crystal	symmetry	system	method	remark	result
PrLuO3	Pnma	-	r2SCANh	without LO-TO splitting	highest optical phonon frequency at Γ 646 cm^-1
C36 MgNi2	-	wavelength: 1000, thickness: 10	r2SCAN+rVV10, for the best-conducting or the mean polarisation	above a zero of ε1 at 3.73 eV that is too damped to count	ħω_p of the lowest plasmon (most conductive polarisation or polarisation average) 11.42 eV
Mg-Hg compound Mg2Hg	Pnma	-	r2SCAN, with independent particles	-	film extinction coefficient at 365 nm 3.47; film refractive index at 365 nm 0.80
chalcopyrite BeSnAs2	-	gap: own, wavelength: 2000, thickness: 500	r²SCAN	-	theoretical optical absorption edge minus bandgap 0.46 eV; theoretical Kane energy parameter of the lowest vertical band-to-band transition 0.00 eV; refractive index n (λ = 2000 nm) 3.29; Δn at 2000 nm 0.145
ScPd4Al3	R-3m	-	r²SCAN	-	heat of formation -0.92 eV per atom
V2P (divanadium phosphide)	Pnma	-	r2SCAN, Reuss's bound at 300 K	-	r2SCAN-calculated K_Reuss at 300 K 209.5 GPa
CuMg2GaSe4 (copper magnesium gallium selenide)	I-42m	-	r2SCAN+rVV10	-	heat of formation -0.97 eV per atom
triclinic CaGe2O5	-	-	evGW0	-	theoretical bandgap energy 5.80 eV
CuHg2GaS4 (copper mercury gallium sulfide)	I-4	(110) face	r²SCAN	-	surface energy σ 0.53 J m⁻²
Ba3In2O6 (barium indium oxide)	I4/mmm	temperature: 300	HSE	-	phonon thermal conductivity in the direction of highest conductivity at 300 K from HSE06 Boltzmann transport calculations 1.99 W/(m K); average isotopically pure lattice thermal conductivity at 300 K (BTE, HSE06) 1.82 W/(m K); proportion of heat-carrying phonon scattering due to 4-phonon interactions at 300 K (Peierls-Boltzmann equation, HSE06 hybrid functional) 26.4 %; mean free path above which phonons carry half of the heat at 300 K (Boltzmann transport, HSE06) 3.4 nm; lattice contribution to the a-axis thermal conductivity at 300 K (HSE06 + BTE) 1.99 W/(m K); κ_L along b at 300 K (BTE, HSE06) 1.99 W/(m K)
Sc-Al compound Sc7Al3	Immm	-	r2SCAN, for the best-conducting or the mean polarisation	above a zero of ε1 at 0.67 eV that is too damped to count	ħω_p of the lowest plasmon (most conductive polarisation or polarisation average) 13.69 eV
KHo2CuSe4	Cmcm	(130) surface	r²SCAN	-	surface energy σ 0.45 J m⁻²
Ba3Ru2O9 (barium ruthenium oxide)	R-3m	wavelength: 633, thickness: 10	r²SCAN	-	minimum plasma frequency over polarization directions 0.46 eV; middle principal plasma frequency normalised by the highest 0.77; R at 633 nm 22 %; −ε_1/ε_2 at 633 nm 0.00; lightness L* 59; a* (CIE 1976 L*a*b*) -5
Mg-Pd-Au compound Mg3Pd4Au	Cmmm	-	r²SCAN	-	heat of formation -0.66 eV per atom
MnCo2Al4	P4/mmm	(111) surface	r²SCAN	-	work function Φ 4.21 eV
Ba3Si2B6O16	P-1	-	a photodiode's simulation (drift-diffusion, with HSE06's gap and AMSET on r2SCAN's bands)	for evenly absorbed light, since the calculation absorbs none	photodiode f_3dB 0.94 GHz; photodiode saturation current density 846.0 A/cm²
SrP6N12H4	Fmm2	-	r2SCAN+rVV10	-	crystallographic density D_x 3.04 g/cm3; energy relative to the most stable decomposition products -12 meV atom⁻¹; cohesive energy 4.64 eV per atom
YCo2Si2	I4/mmm	-	r²SCAN	-	min. mode Gruneisen parameter at Γ (wavenumbers over 50 cm⁻¹) 1.14; mode Grüneisen parameter of the highest-frequency zone-center phonon 2.21; pressure coefficient of the highest zone-center phonon frequency 5.84 cm⁻¹ per GPa; highest zone-centre vibrational wavenumber excluding the longitudinal-optical (LO) shift 409 cm^-1; pressure-induced shift rate of the highest-frequency Raman peak 5.84 cm⁻¹ per GPa; bulk modulus K under hydrostatic loading 155 GPa
CdZnTeS(11-20) surface	R3m	-	r²SCAN	-	surface energy σ 0.35 J m⁻²
Ba2TiOF6	Cc	-	HSE06, of the electrons alone, at long wavelengths	-	optical anisotropy Δn 0.124; index of refraction 1.606
Ba3(AsO4)2 (barium arsenate)	R-3m	(0001) face	r2SCAN+rVV10	-	surface energy σ 0.67 J m⁻²
Pt3Se4 (platinum selenide)	R-3m	-	r2SCAN+D4	-	four-phonon scattering fraction for heat-carrying modes at 300 K from the Boltzmann transport equation with r2SCAN 5.0 %; phonon mean free path at which the normalized cumulative κ_L reaches 0.5 (BTE with r2SCAN, T = 300 K) 72.3 nm
CuAl3P2Se2	P-4m2	-	full matrix elements in PBEsol, on HSE06's bands	-	mobility of holes computed using the full matrix elements 52 cm² V⁻¹ s⁻¹
TiVO3 (titanium vanadium oxide)	R-3	temperature: 300	Boltzmann equation in the hybrid HSE06	without scattering by spins	Tr(κ_ph)/3 at 300 K at the HSE06 level 14.08 W/(m K); lattice thermal conductivity along the least conductive direction at 300 K (BTE, HSE06) 13.65 W/(m K); lattice thermal conductivity anisotropy ratio κ_max/κ_min at 300 K (BTE, HSE06) 1.09